Simulation summary

Formula  Symmetry  System  Theory  Remark  Result
hexagonal N3 Nb1 Ta2  No. 194  Pb atom occupying a Ta lattice site, 1 out of 16  DFT-r2SCAN  -  average DOS within approximately ±0.4 eV of the Fermi level 0.262 states/eV per atom
Ba2Al3  P-1  neutral Al vacancy (site 2 of 2), 30-atom cell  DFT-r2SCAN  -  average DOS within approximately ±0.4 eV of the Fermi level 0.563 states/eV per atom
monoclinic B1 Ni1  No. 15  neutral interstitial H, supercell size: 32 atoms  DFT-PBEsol  -  average DOS within approximately ±0.4 eV of the Fermi level 0.449 states/eV per atom
monoclinic S7 Sn4 Te1  No. 6  In atom occupying a Sn lattice site (site 2 of 4), In doping level: 25%  MS1  doubtful: the average over energy may be far from the value at the Fermi level itself, and can even change the other way  average DOS within approximately ±0.4 eV of the Fermi level 0.221 states/eV per atom
tetragonal Ca1 Ge1 Pt1 Si2  No. 107  Pb atom occupying a Ge lattice site, 1 out of 9  HISS  -  average DOS within approximately ±0.4 eV of the Fermi level 0.227 states/eV per atom
monoclinic Ir1 O5 W1  No. 6  N atom occupying an O lattice site (next to 1 Ir and 1 W), 1 out of 20  r2SCAN+SOC  -  average DOS within approximately ±0.4 eV of the Fermi level 0.253 states/eV per atom
hexagonal Ir3 Mo2 Rh3  No. 187  neutral Mo on the Ir site, supercell size: 24 atoms  HISS  -  average DOS within approximately ±0.4 eV of the Fermi level 0.470 states/eV per atom
MnCu2Al Heusler alloy  -  neutral missing Cu atom, supercell size: 32 atoms  DFT-PBEsol  -  average DOS within approximately ±0.4 eV of the Fermi level 0.391 states/eV per atom; electron spin polarization in an energy window around E_F -15.39 %; total spin moment per cell 27.45 Bohr magnetons; largest atomic spin magnetic moment 3.349 Bohr magnetons
Si7C5Ge2  Imm2  neutral Si vacancy (site 3 of 4), 28-atom cell  r2SCAN+SOC  -  average DOS within approximately ±0.4 eV of the Fermi level 0.141 states/eV per atom
tetragonal Ca2 Ni3 Rh1 Sb4  No. 115  -  DFT-r2SCAN  -  average DOS within approximately ±0.4 eV of the Fermi level 0.576 states/eV per atom
tetragonal Fe4 Ru1 Si7  No. 139  small pair separation  DFT-PBEsol  -  average DOS within approximately ±0.4 eV of the Fermi level 0.476 states/eV per atom; pair interaction energy (negative = attractive) 0.297 eV
tetragonal Au1 Pt12 Sb3  No. 123  neutral Sb self-interstitial, supercell size: 32 atoms  DFT-PBEsol  doubtful: the cell's symmetry or starting geometry may have kept it from a lower structure  average DOS within approximately ±0.4 eV of the Fermi level 0.651 states/eV per atom
NbW3Se4Te4  P3m1  neutral Te vacancy (site 3 of 4), 36-atom cell  rVV10  -  average DOS within approximately ±0.4 eV of the Fermi level 0.221 states/eV per atom
A15 Mo3Al  -  In atom occupying an Al lattice site, In doping level: 6.25%  DFT-r2SCAN  -  average DOS within approximately ±0.4 eV of the Fermi level 0.439 states/eV per atom
full-Heusler FeCo2Ga  -  Sb atom occupying a Fe lattice site, 1 out of 8  DFT-r2SCAN  -  average DOS within approximately ±0.4 eV of the Fermi level 0.384 states/eV per atom; electron spin polarization in an energy window around E_F -1.22 %; total spin moment per cell 37.58 Bohr magnetons; largest atomic spin magnetic moment 2.950 Bohr magnetons
tetragonal Ag4 Ca1 Pd2  No. 139  neutral missing Pd atom, supercell size: 28 atoms  r2SCAN+SOC  -  average DOS within approximately ±0.4 eV of the Fermi level 0.315 states/eV per atom
monoclinic Hf4 N7 Zr3  No. 12  neutral Zr on the Hf site (site 2 of 2), supercell size: 42 atoms  r2SCAN+SOC  -  average DOS within approximately ±0.4 eV of the Fermi level 0.312 states/eV per atom
trigonal Hf3 S2 Te4  No. 156  I atom occupying a Te lattice site (site 1 of 4), 1 out of 16  rVV10  -  average DOS within approximately ±0.4 eV of the Fermi level 0.293 states/eV per atom
tetragonal Pd2 V3  No. 139  neutral interstitial C, supercell size: 25 atoms  r2SCAN+D3(BJ)-ATM  -  average DOS within approximately ±0.4 eV of the Fermi level 0.822 states/eV per atom
orthorhombic Hf5 Ru6 Sn1  No. 71  neutral missing Hf atom (site 3 of 3), supercell size: 24 atoms  DFT-PBEsol  -  average DOS within approximately ±0.4 eV of the Fermi level 0.544 states/eV per atom
tetragonal Al1 Ga4 Ir1  No. 140  Si atom occupying a Ga lattice site, 1 out of 16  DFT-r2SCAN  doubtful  average DOS within approximately ±0.4 eV of the Fermi level 0.329 states/eV per atom
tetragonal Al4 Cu1 Mo1  No. 139  In atom occupying an Al lattice site, 1 out of 16  DFT-HSE06  -  average DOS within approximately ±0.4 eV of the Fermi level 0.147 states/eV per atom
anti-CdI2-type Ta2C  -  Cu atom occupying a Ta lattice site, 1 out of 18  DFT-r2SCAN  -  average DOS within approximately ±0.4 eV of the Fermi level 0.283 states/eV per atom
tetragonal Pt2 Y1 Zn1  No. 123  -  optB88-vdW  -  average DOS within approximately ±0.4 eV of the Fermi level 0.248 states/eV per atom
monoclinic Fe4 Mn5 Ni1 Pd2 Pt4  No. 10  -  DFT-r2SCAN  not the ground state; doubtful: it relaxed to a cell whose proportions differ from the given one's by over 8%  average DOS within approximately ±0.4 eV of the Fermi level 0.556 states/eV per atom; electron spin polarization in an energy window around E_F -55.14 %; largest atomic spin magnetic moment 4.019 Bohr magnetons; energy of mixing ΔE_mix (reference states: Fe2Pt2PdNi3 and Fe2Pt2PdMn3, both in space group C2/m) -36.24 meV atom⁻¹
ZrNb3Ru  R3m  -  MS-PBEl  -  average DOS within approximately ±0.4 eV of the Fermi level 0.853 states/eV per atom
orthorhombic Ag1 O3 Pd1  No. 65  S atom occupying an O lattice site (3-fold site), 1 out of 18  r2SCAN+rVV10  -  average DOS within approximately ±0.4 eV of the Fermi level 0.365 states/eV per atom
rhombohedral Mg1 Pd4 Sc1 Sn2  No. 166  neutral missing Mg atom, supercell size: 32 atoms  r2SCAN+SOC  -  average DOS within approximately ±0.4 eV of the Fermi level 0.435 states/eV per atom
TiHf4NbC6  P3m1  O substituting for C (site 1 of 6), 1 in 24  r2SCAN-L  -  average DOS within approximately ±0.4 eV of the Fermi level 0.199 states/eV per atom
cubic Cu1 Pt1 Sb1  No. 216  -  vdW-DF-C09  -  average DOS within approximately ±0.4 eV of the Fermi level 0.489 states/eV per atom
tetragonal As1 Mn1 Ru2  No. 123  -  DFT-PBEsol  -  average DOS within approximately ±0.4 eV of the Fermi level 0.616 states/eV per atom; electron spin polarization in an energy window around E_F 48.23 %; largest atomic spin magnetic moment 3.265 Bohr magnetons
hexagonal Ca2 Ga3 Ru1  No. 194  -  MS-B86bl  -  average DOS within approximately ±0.4 eV of the Fermi level 0.540 states/eV per atom